| compound | space group | case | functional | calculated band-gap energy [eV] | observed |
|---|---|---|---|---|---|
| Mg2LiAlTe4 | I-42m | - | DD-r2SCANH | 3.8 | - |
| CdMgSTe | I-4m2 | at 2 GPa | r2SCAN | 0.0 | - |
| SeTe$_{4}$Zn$_{5}$ | Cm, monoclinic | uniaxial [001] strain of +1% | r2SCAN | 1.6 | - |
| Cs2FeBrF6 | I4/mmm | spins alternating (001) planes | HSE06 | 3.0 | - |
| B$_{4}$InMn$_{2}$W | Pmmm, orthorhombic | - | BLYP | 0.0 | - |
| K2ZnCl4 | C2/m | - | HSE06 | 5.5 | - |
| AsCu$_{3}$Te$_{4}$ | Pm, monoclinic | - | PBEsol | 0.0 | - |
| AgCd$_{4}$Cu | C2/m, monoclinic | at the lattice parameters of AgCuZn$_{4}$ | HISS | 0.0 | - |
| CoFeMnNi$_{5}$ | Amm2, orthorhombic | - | LDA | 0.0 | - |
| MnIrZn4 | C2/m | +1% uniaxial strain along [100] | HSE06 | 0.0 | - |
| CoNi$_{3}$Si$_{2}$ | P$\bar{6}$m2, hexagonal | - | LDA | 0.0 | - |
| Ir2CoZn | C2/m | spins 120° spiral | BLYP | 0.0 | - |
| Zn4SSe3 | Pmm2 | - | evGW0@r2SCAN | 2.9 | - |
| AsNS2Cl6 | Immm | - | evGW0@r2SCAN | 3.9 | - |
| CdHg$_{3}$S$_{4}$ | P$\bar{4}$3m, cubic | - | HISS | 1.2 | - |
| C$_{32}$H$_{22}$O$_{2}$ | P2$_{1}$/c, monoclinic | - | HSE06+D3 | 2.3 | - |
| α-Bi$_{2}$O$_{5}$Se | - | - | DD-RSH-CAM | 4.9 | - |
| Au$_{2}$BaP$_{4}$ | Fddd, orthorhombic | pressurized to 6 GPa | HSE06 | 0.7 | - |
| CO2 | Pnma | at 4 GPa | TPSSh | 8.2 | - |
| AgRh$_{8}$ | I4/mmm, tetragonal | - | optPBE-vdW | 0.0 | - |
| Cd$_{4}$Mg$_{3}$S$_{2}$Te$_{6}$Zn | Cm, monoclinic | strained +4.5% in shear between [010] and [100] | vdW-DF-C09 | 1.0 | - |
| BaCaPt | P4/nmm, tetragonal | - | WC | 0.0 | - |
| Ga$_{3}$In$_{2}$P$_{5}$ | Imm2, orthorhombic | under biaxial strain of +1.6% in the (100) plane, other dimensions fixed | HSE06 | 1.6 | Ga0.6In0.4P (alloy, F-43m): band gap 1.85 eV (approximate; 30-35 nm film made by In ion implantation of GaP(111) and annealing) |
| AlInTe$_{2}$ | I4/mcm, tetragonal | initially I4/mcm | PBEsol | 0.0 | - |